compound, symmetry, system, theory, result
Y3RhGe3, P-1, -, HSE06, mean density of states in a window of roughly ±0.4 eV centred on E_F 0.416 states/eV per atom
PdZr2Hf, "P4/mmm, tetragonal", "neutral Pd on the Zr site, 32-atom simulation cell", GGA-PBEsol, mean density of states in a window of roughly ±0.4 eV centred on E_F 0.882 states/eV per atom
In2Ca5, "C2/c, monoclinic", "neutral Ca monovacancy (13-fold site), 28-atom simulation cell", r2SCAN-L, mean density of states in a window of roughly ±0.4 eV centred on E_F 0.786 states/eV per atom
MoW2N3, "P-6m2, hexagonal", -, GGA-PBEsol, mean density of states in a window of roughly ±0.4 eV centred on E_F 0.522 states/eV per atom
SnAg14Ge, "Amm2, orthorhombic", -, r²SCAN, mean density of states in a window of roughly ±0.4 eV centred on E_F 0.279 states/eV per atom
Ga2InN2As, "Imm2, orthorhombic", "neutral As monovacancy, 30-atom simulation cell", r²SCAN, mean density of states in a window of roughly ±0.4 eV centred on E_F 0.116 states/eV per atom
Co2IrTi3, "P4/mmm, tetragonal", -, HSE06, mean density of states in a window of roughly ±0.4 eV centred on E_F 0.424 states/eV per atom; spin polarization ratio near the Fermi energy 52.44 %; maximum spin magnetic moment on a single atom 1.743 Bohr magnetons
HfY2P3, "I4/mmm, tetragonal", "neutral Hf monovacancy, 30-atom simulation cell", TPSS, mean density of states in a window of roughly ±0.4 eV centred on E_F 0.164 states/eV per atom